Computed values

* Ta3Co (P4/mmm): PBEsol+DMFT largest paramagnetic-state d-shell local moment at long times 0.349 μB, largest instantaneous d-shell moment m_inst 1.513 μB, QP mass enhancement 1.256
* Zr2Al (I4/mcm): LAK DOS near E_F (about ±0.2 eV) 0.975 states/eV per atom